Crystal, Space group, Case, Method, Result, experiment
MoTiV2S8, Pmm2, -, rVV10, volume 18.4 Å^3/atom, -
Li2TiF6, P42/mnm, at 6 GPa, G0W0+BSE, electron–hole binding energy of the lowest direct excitonic state 2.985 eV; first bright exciton energy EX 7.269 eV; index of refraction at 589 nm (excitons included) 1.543, -
UFeGa, P-62m, -, LDA, average DOS within approximately ±0.2 eV of the Fermi level 1.709 states/eV per atom; maximum site-projected spin moment 0.000 Bohr magnetons, -
Nb2O5, P-1, at 12 GPa, GW (G0W0 from HSE06), theoretical band-gap energy 3.75 eV, "Nb2O5 (orthorhombic, Pbam) at ambient pressure: band gap = 3.5 eV"